With HSE06 hybrid DFT, we obtain for neutral interstitial O in Ba1 Cl1 N1 Sr1 (R3m) (relative to the pure elements, supercell of 28 atoms) an E_form of -2.57 eV.
With r2SCAN meta-GGA, we obtain for a neutral Ga vacancy (site 1 of 4) in Al1 As2 Ga2 P1 (P3m1) (relative to the pure elements, supercell of 48 atoms) (remark: doubtful) an E_form of 3.80 eV.
Calculations on a neutral N vacancy (site 2 of 8) in Al4 Ga1 N8 Sc3 (Cm) (relative to the pure elements, supercell of 32 atoms) with MACE-MPA-0+D3(BJ) (machine-learned potential) yield an E_form of 4.28 eV.
With HSE06 hybrid DFT, we obtain for a neutral O vacancy (site 1 of 2) in Ca3 O6 Ta1 (R3̄) (relative to the pure elements, supercell of 40 atoms) (remark: doubtful: it includes the strain energy of another functional's geometry) an E_form of -2.11 eV.